First-principles data

| Formula | Case | Method | Remark | Isotropic ¹¹⁵In hyperfine coupling [MHz] | Principal ¹¹⁵In hyperfine value (smallest in size) [MHz] | Principal ¹¹⁵In hyperfine value (middle in size) [MHz] | Principal ¹¹⁵In hyperfine value (largest in size) [MHz] |
|---|---|---|---|---|---|---|---|
| low-density a-InGaZnO4 (ρ = 5.53 g/cm³) | In atom (neighbours O at 2.03, 2.10, 2.12, 2.15 and 2.21 Å; nearest metal Ga at 2.91 Å; 3.0 Å from the defect) at an O vacancy (charge +1; the missing O was bonded to 3 In and 1 Ga; nearest metals Ga at 2.2 Å, In at 2.3 Å, In at 2.4 Å, In at 2.8 Å and In at 3.0 Å) | r2SCAN | not checked against measurements; a learned potential made the glass; this method's Ga and In couplings were 30 to 70% too small in two measured radicals; the isotropic part lacks core polarization; this form is never the stable one in HSE06 | -27.1 | -26.6 | -26.9 | -27.7 |